Computed values

We ran AMSET without the carriers' screening of phonons (r²SCAN's bands fitted to HSE06's, with spin-orbit coupling) on ordered CdTe0.25Se0.75 (Pmm2) and found that its relative contribution of polar optical phonons to electron scattering in the pure crystal at 300 K is 97 %, its thermoelectric power factor (PF) anisotropy ratio, best/worst axis, with electron doping optimised for the best axis (AMSET, T = 300 K) is 1.0, its maximum n-type power factor along the best axis at 300 K (AMSET) is 2.7 μW/(cm K²), its AMSET n-type conductivity at 300 K for n = 10¹⁹ cm⁻³ is 399 S/cm and its μ_n from AMSET at 300 K and 10¹⁹ electrons/cm³ is 249 cm²/Vs.
We ran AMSET without the carriers' screening of phonons (r²SCAN's bands fitted to HSE06's, with spin-orbit coupling) on ZnCu2GeTe2S2 (C2) and found that its relative contribution of polar optical phonons to electron scattering in the pure crystal at 300 K is 92 %, its thermoelectric power factor (PF) anisotropy ratio, best/worst axis, with electron doping optimised for the best axis (AMSET, T = 300 K) is 1.2, its maximum n-type power factor along the best axis at 300 K (AMSET) is 15.2 μW/(cm K²), its AMSET n-type conductivity at 300 K for n = 10¹⁹ cm⁻³ is 521 S/cm and its μ_n from AMSET at 300 K and 10¹⁹ electrons/cm³ is 325 cm²/Vs.
We ran AMSET without the carriers' screening of phonons (r²SCAN's bands fitted to HSE06's, with spin-orbit coupling) on Ba3CeS7 (Imm2) and found that its relative contribution of polar optical phonons to electron scattering in the pure crystal at 300 K is 91 %, its thermoelectric power factor (PF) anisotropy ratio, best/worst axis, with electron doping optimised for the best axis (AMSET, T = 300 K) is 9.9, its maximum n-type power factor along the best axis at 300 K (AMSET) is 1.7 μW/(cm K²), its AMSET n-type conductivity at 300 K for n = 10¹⁹ cm⁻³ is 1 S/cm and its μ_n from AMSET at 300 K and 10¹⁹ electrons/cm³ is 0.0 cm²/Vs.
We ran AMSET without the carriers' screening of phonons (r²SCAN's bands fitted to HSE06's, with spin-orbit coupling) on BiSb3Te6 (R3m) and found that its relative contribution of polar optical phonons to electron scattering in the pure crystal at 300 K is 90 %, its thermoelectric power factor (PF) anisotropy ratio, best/worst axis, with electron doping optimised for the best axis (AMSET, T = 300 K) is 12.3, its maximum n-type power factor along the best axis at 300 K (AMSET) is 11.4 μW/(cm K²), its AMSET n-type conductivity at 300 K for n = 10¹⁹ cm⁻³ is 378 S/cm and its μ_n from AMSET at 300 K and 10¹⁹ electrons/cm³ is 235 cm²/Vs.
We ran AMSET without the carriers' screening of phonons (r²SCAN's bands fitted to HSE06's, with spin-orbit coupling) on ordered ZnTe0.5S0.5 (Cm) and found that its relative contribution of polar optical phonons to electron scattering in the pure crystal at 300 K is 97 %, its thermoelectric power factor (PF) anisotropy ratio, best/worst axis, with electron doping optimised for the best axis (AMSET, T = 300 K) is 1.0, its maximum n-type power factor along the best axis at 300 K (AMSET) is 3.1 μW/(cm K²), its AMSET n-type conductivity at 300 K for n = 10¹⁹ cm⁻³ is 283 S/cm and its μ_n from AMSET at 300 K and 10¹⁹ electrons/cm³ is 177 cm²/Vs.
When tetraindium tritelluride (Pnnm) is calculated with AMSET without the carriers' screening of phonons (r²SCAN's bands fitted to HSE06's, with spin-orbit coupling), the relative contribution of polar optical phonons to electron scattering in the pure crystal at 300 K is 98 %, the thermoelectric power factor (PF) anisotropy ratio, best/worst axis, with electron doping optimised for the best axis (AMSET, T = 300 K) is 1.6, the maximum n-type power factor along the best axis at 300 K (AMSET) is 6.1 μW/(cm K²), the AMSET n-type conductivity at 300 K for n = 10¹⁹ cm⁻³ is 424 S/cm and the μ_n from AMSET at 300 K and 10¹⁹ electrons/cm³ is 264 cm²/Vs.
When orthorhombic germanium monosulfide is calculated with AMSET without the carriers' screening of phonons (r²SCAN's bands fitted to HSE06's, with spin-orbit coupling), the relative contribution of polar optical phonons to electron scattering in the pure crystal at 300 K is 85 %, the thermoelectric power factor (PF) anisotropy ratio, best/worst axis, with electron doping optimised for the best axis (AMSET, T = 300 K) is 2.2, the maximum n-type power factor along the best axis at 300 K (AMSET) is 34.5 μW/(cm K²), the AMSET n-type conductivity at 300 K for n = 10¹⁹ cm⁻³ is 82 S/cm and the μ_n from AMSET at 300 K and 10¹⁹ electrons/cm³ is 51 cm²/Vs.
When defect chalcopyrite In2HgTe4 is calculated with AMSET without the carriers' screening of phonons (r²SCAN's bands fitted to HSE06's, with spin-orbit coupling), the relative contribution of polar optical phonons to electron scattering in the pure crystal at 300 K is 97 %, the thermoelectric power factor (PF) anisotropy ratio, best/worst axis, with electron doping optimised for the best axis (AMSET, T = 300 K) is 1.5, the maximum n-type power factor along the best axis at 300 K (AMSET) is 4.1 μW/(cm K²), the AMSET n-type conductivity at 300 K for n = 10¹⁹ cm⁻³ is 490 S/cm and the μ_n from AMSET at 300 K and 10¹⁹ electrons/cm³ is 306 cm²/Vs.